DFT results

CaAlBi (P4/nmm) | r2SCAN+rVV10 | formation energy from the elements: -0.27 eV/atom
Y2AsO (R-3m), (10-17) surface | r2SCAN+rVV10 | work function φ: 2.89 eV
Ba3In2O6(001) slab (I4/mmm, tetragonal), against: water | band alignment in DD-RSH-CAM (as a correction to r2SCAN) | CBM energy above the H⁺/H₂ level at pH 7 (DD-RSH-CAM): 1.55 eV | energy of the water oxidation level at pH 7 relative to the DD-RSH-CAM valence band maximum: 0.37 eV | limiting driving force for water splitting at pH 7 (DD-RSH-CAM): 0.37 eV
ZrTiPd (Amm2, orthorhombic) | r2SCAN meta-GGA (remark: the magnetic order is undecided) | magnetization M: 0.09 μB/atom
Cs3InO3 (C2/m, monoclinic) | an optimally tuned hybrid with spin-orbit coupling | calculated band-gap energy: 4.42 eV
Pd8AgAu2 (C2/m) | r2SCAN meta-GGA | atomic volume: 15.6 Å^3/atom
CaAl2O4 (P21, monoclinic) | r2SCAN meta-GGA | hydrogenic donor binding energy: 128.2 meV | effective donor Bohr radius aD: 6.9 Å | static relative permittivity εr screening a point charge: 8.6
Sr16HgCo7Te8O48 (P-1, triclinic) | r2SCAN+U | crystal density: 6.15 g/cm^3 | E_compound − E_competing phases: 9 meV per atom
Ag3BiTe4(112) slab (I-42m, tetragonal) | r2SCAN+rVV10 | surface energy per unit area: 0.34 J/m²
TiGe (Pnma, orthorhombic) | r2SCAN meta-GGA | resistivity–mean free path product: 44.8 10⁻¹⁶ Ω m² | resistivity–mean free path product along the most favorable axis: 43.7 10⁻¹⁶ Ω m² | product of bulk resistivity and mean free path along the least favourable axis: 45.8 10⁻¹⁶ Ω m² | spin polarization P of the electric current (P < 0 for minority spin): 0.00 %
face-centered cubic Au | r2SCAN+rVV10 | incompressibility: 167 GPa [experiment: bulk modulus 165 GPa (typical value)]
NiCo3As3S5 (R3) | r2SCAN meta-GGA | magnetization M: 0.17 μB/atom
Zr5Sn3O (P63/mcm) | RPBE | Ead of H using RPBE: -0.997 eV
Zr35N40S (P1), no spin | r2SCAN meta-GGA | crystal density: 6.56 g/cm^3 | cohesive energy of the solid: 7.00 eV/atom | D(EF): 0.216 per eV per atom
CoIr2Te6(201) slab (C2/m, monoclinic) | r2SCAN meta-GGA | surface energy per unit area: 0.51 J/m²
V2Ru(101) slab (I4/mmm, tetragonal) | r2SCAN meta-GGA | work function φ: 3.70 eV
Cd2SnSe4(001) slab (I-4, tetragonal) | r2SCAN+rVV10 | surface energy per unit area: 0.54 J/m²
Hf2Zr3N4 (P-3m1, trigonal) | HSE06 hybrid DFT | calculated band-gap energy: 0.00 eV
ordered In0.5Ga0.5N (I-42d, tetragonal) | r2SCAN meta-GGA | crystal density: 6.62 g/cm^3 | E_compound − E_competing phases: 33 meV per atom | cohesive energy of the solid: 4.05 eV/atom
ScIr3B2(30-31) slab (P6/mmm, hexagonal) | r2SCAN meta-GGA | r²SCAN adsorption energy of H2O: -1.54 eV | r²SCAN adsorption energy of NH3: -1.52 eV | E_ads(H2O) − E_ads(NH3) (r2SCAN): -0.022 eV
La3VO6(110) slab (Cmc21, orthorhombic) | r2SCAN+U | VBM depth below vacuum: 2.35 eV
RbPtSi (Pnma), neutral Pt vacancy, Pt-rich | r2SCAN meta-GGA | energy of formation: 2.15 eV
TbBiO2Cl2 (P4/nmm, tetragonal) | the study of doping limits (r2SCAN+rVV10, against HSE06's band edges) | p-type doping limit above the VBM: 0.53 eV | n-type pinning energy below the CBM: 0.73 eV
2H-LiNbS2 (P63/mmc) | r2SCANh | calculated minimum direct band gap: 2.07 eV | calculated electronic band gap Eg with SOC included: 1.23 eV | crystal density: 4.33 g/cm^3 | E_compound − E_competing phases: -82 meV per atom